Bi2Se3/SiH bilayer / r²SCAN+rVV10 / binding energy per unit area 8.60 meV/Å^2 / interfacial distance 2.65 Å / interfacial dipole 0.0345 eV
PtSe2/PtTe2 bilayer / r²SCAN+rVV10 / binding energy per unit area 15.4 meV/Å^2 / interfacial distance 3.52 Å / interfacial dipole 0.187 eV
HfSSe/MoTe2 bilayer / r²SCAN+rVV10 / binding energy per unit area 15.7 meV/Å^2 / interfacial distance 3.66 Å / interfacial dipole 0.134 eV
MoSeTe/WSe2 bilayer / r²SCAN+rVV10 / binding energy per unit area 17.4 meV/Å^2 / interfacial distance 3.76 Å / interfacial dipole -0.0487 eV